film of KZnF₃(100) (Pm-3m) on SrZrO₃(100) (Pm-3m) | r2SCAN+rVV10 | shortest distance across: 1.89 Å | interface dipole: 0.914 eV
Fm-3m LiI(100) on Pnma MgB4(001), fit 2 | r2SCAN+rVV10 | shortest distance across: 2.42 Å | interface dipole: -0.258 eV
film of CuS₂(100) (Pa-3) on Li₂Te(111) (Fm-3m) | r2SCAN+rVV10 | shortest distance across: 2.45 Å | interface dipole: 0.731 eV
film of In(110) (I4/mmm) on Sr₃SiO(010) (Pnma), coincidence cell 2 | r2SCAN+rVV10 | shortest distance across: 2.14 Å | interface dipole: 1.92 eV
Fm-3m Au(100) on I4/mmm Ba3In2O6(001) | r2SCAN+rVV10 | shortest distance across: 2.47 Å | interface dipole: 2.22 eV
film of Pd(111) (Fm-3m) on Na₃Sb(0001) (P6₃/mmc) | r2SCAN+rVV10 | shortest distance across: 2.67 Å | interface dipole: 3.16 eV
film of MoC(11-20) (P-6m2) on GaN(11-20) (P6₃mc) | r2SCAN+rVV10 | shortest distance across: 1.51 Å | interface dipole: 0.593 eV
Fm-3m Au(100) on Pm-3m CsBr(110), fit 2 | r2SCAN+rVV10 | shortest distance across: 2.95 Å | interface dipole: 1.78 eV
film of NiB(010) (Cmcm) on MgSb₂O₆(100) (P4₂/mnm) | r2SCAN+rVV10 | shortest distance across: 1.38 Å | interface dipole: -1.24 eV
film of Ta₂B(001) (I4/mcm) on C(100) (Fd-3m) | r2SCAN+rVV10 | shortest distance across: 1.66 Å
film of TaSi₂(10-10) (P6₄22) on SnO₂(100) (P4₂/mnm) | r2SCAN+rVV10 | shortest distance across: 1.67 Å | interface dipole: -2.67 eV
Pm-3m YMg(110) on F-43m ZnS(110) | r2SCAN+rVV10 | shortest distance across: 2.77 Å | interface dipole: -0.410 eV
film of In(001) (I4/mmm) on CsICl₂(12-32) (R-3m) | r2SCAN+rVV10 | shortest distance across: 2.56 Å | interface dipole: 0.136 eV
Fm-3m Ag(100) on I-42m Cu2CdGeTe4(001) | r2SCAN+rVV10 | shortest distance across: 2.64 Å | interface dipole: -0.159 eV
film of Fe(110) (Im-3m) on AlN(10-10) (P6₃mc) | r2SCAN+rVV10 | shortest distance across: 1.96 Å | interface dipole: 1.11 eV
film of Au(100) (Fm-3m) on PbCl₂(100) (Pnma), coincidence cell 3 | r2SCAN+rVV10 | shortest distance across: 2.63 Å | interface dipole: -0.262 eV